DFT results

r2SCAN+U run on Ba₄NiO₆ in No. 167 finished: strongest IR peak position = 157 1/cm, highest infrared intensity among the vibrational modes = 1931 km/mol, total infrared absorption intensity = 6771 km/mol, highest polar LO phonon frequency = 505 1/cm
r2SCAN run on Ba₃Ca₂Si₂N₆ in No. 15 finished: strongest IR peak position = 783 1/cm, highest infrared intensity among the vibrational modes = 2500 km/mol, total infrared absorption intensity = 13914 km/mol, highest polar LO phonon frequency = 868 1/cm
r2SCAN run on BaCa(CO₃)₂ in No. 11 finished: strongest IR peak position = 1466 1/cm, highest infrared intensity among the vibrational modes = 2064 km/mol, total infrared absorption intensity = 7176 km/mol, highest polar LO phonon frequency = 1593 1/cm
r2SCAN run on NbRhSn in F-43m finished: strongest IR peak position = 221 1/cm, highest infrared intensity among the vibrational modes = 1483 km/mol, total infrared absorption intensity = 1602 km/mol, highest polar LO phonon frequency = 263 1/cm
r2SCAN run on TaTeO₅ in No. 1 finished: strongest IR peak position = 734 1/cm, highest infrared intensity among the vibrational modes = 1084 km/mol, total infrared absorption intensity = 10735 km/mol, highest polar LO phonon frequency = 948 1/cm
r2SCAN run on CdTiO₃ in No. 26 finished: strongest IR peak position = 33 1/cm, highest infrared intensity among the vibrational modes = 2109 km/mol, total infrared absorption intensity = 9205 km/mol, highest polar LO phonon frequency = 762 1/cm
r2SCAN run on Cu₂ZnIn₂S₅ in No. 8 finished: strongest IR peak position = 234 1/cm, highest infrared intensity among the vibrational modes = 435 km/mol, total infrared absorption intensity = 2492 km/mol, highest polar LO phonon frequency = 351 1/cm
r2SCAN+rVV10 and r2SCAN run on HgGeS in No. 156 finished: strongest IR peak position = 247 1/cm, highest infrared intensity among the vibrational modes = 534 km/mol, total infrared absorption intensity = 612 km/mol, highest polar LO phonon frequency = 386 1/cm
r2SCAN and PBEsol+U run on K₃Cr₁₁S₁₈ in No. 12 finished: strongest IR peak position = 305 1/cm, highest infrared intensity among the vibrational modes = 915 km/mol, total infrared absorption intensity = 9906 km/mol, highest polar LO phonon frequency = 398 1/cm
r2SCAN+rVV10 and r2SCAN run on Sn2P2Se6 in P21/c finished: strongest IR peak position = 421 1/cm, highest infrared intensity among the vibrational modes = 456 km/mol, total infrared absorption intensity = 2896 km/mol, highest polar LO phonon frequency = 459 1/cm
r2SCAN run on TbMoO₄F in No. 14 finished: strongest IR peak position = 733 1/cm, highest infrared intensity among the vibrational modes = 1240 km/mol, total infrared absorption intensity = 5048 km/mol, highest polar LO phonon frequency = 995 1/cm
r2SCAN+U+rVV10 and HSE06 run on Cs₃MnBr₅ in No. 140 finished: strongest IR peak position = 228 1/cm, highest infrared intensity among the vibrational modes = 184 km/mol, total infrared absorption intensity = 538 km/mol, highest polar LO phonon frequency = 251 1/cm
r2SCAN run on La₃AgSnS₇ in No. 173 finished: strongest IR peak position = 201 1/cm, highest infrared intensity among the vibrational modes = 1324 km/mol, total infrared absorption intensity = 5142 km/mol, highest polar LO phonon frequency = 400 1/cm
r2SCAN and HSE06 run on CuMgO₂ in No. 67 finished: strongest IR peak position = 462 1/cm, highest infrared intensity among the vibrational modes = 802 km/mol, total infrared absorption intensity = 2227 km/mol, highest polar LO phonon frequency = 650 1/cm
r2SCAN run on K₂B₂S₇ in No. 15 finished: strongest IR peak position = 639 1/cm, highest infrared intensity among the vibrational modes = 670 km/mol, total infrared absorption intensity = 1528 km/mol, highest polar LO phonon frequency = 749 1/cm
r2SCAN run on SrZn₂As₂ in No. 164 finished: strongest IR peak position = 185 1/cm, highest infrared intensity among the vibrational modes = 853 km/mol, total infrared absorption intensity = 1375 km/mol, highest polar LO phonon frequency = 228 1/cm
r2SCAN run on Ba₂H₃Br in No. 164 finished: strongest IR peak position = 474 1/cm, highest infrared intensity among the vibrational modes = 6240 km/mol, total infrared absorption intensity = 11124 km/mol, highest polar LO phonon frequency = 996 1/cm
r2SCAN and HSE06 run on Ba₃Y₂Cu₂PtO₁₀ in No. 12 finished: strongest IR peak position = 566 1/cm, highest infrared intensity among the vibrational modes = 1934 km/mol, total infrared absorption intensity = 11387 km/mol, highest polar LO phonon frequency = 669 1/cm
r2SCAN run on BaAuSF in No. 67 finished: strongest IR peak position = 242 1/cm, highest infrared intensity among the vibrational modes = 340 km/mol, total infrared absorption intensity = 927 km/mol, highest polar LO phonon frequency = 331 1/cm
r2SCAN+U and HSE06 run on inverse spinel CuFe₂O₄ in No. 74 finished: strongest IR peak position = 550 1/cm, highest infrared intensity among the vibrational modes = 1284 km/mol, total infrared absorption intensity = 5953 km/mol, highest polar LO phonon frequency = 719 1/cm
r2SCAN run on SrHfV2O8 in C2/m finished: strongest IR peak position = 703 1/cm, highest infrared intensity among the vibrational modes = 3914 km/mol, total infrared absorption intensity = 12760 km/mol, highest polar LO phonon frequency = 995 1/cm
r2SCAN run on Ba₄Zn₃F₁₄ in No. 189 finished: strongest IR peak position = 179 1/cm, highest infrared intensity among the vibrational modes = 849 km/mol, total infrared absorption intensity = 4612 km/mol, highest polar LO phonon frequency = 471 1/cm
r2SCAN+U and HSE06 run on SrFe(CO₃)₂ in No. 2 finished: strongest IR peak position = 1431 1/cm, highest infrared intensity among the vibrational modes = 3106 km/mol, total infrared absorption intensity = 7688 km/mol, highest polar LO phonon frequency = 1581 1/cm
r2SCAN run on SnF3 in Fm-3m finished: strongest IR peak position = 485 1/cm, highest infrared intensity among the vibrational modes = 1138 km/mol, total infrared absorption intensity = 1474 km/mol, highest polar LO phonon frequency = 583 1/cm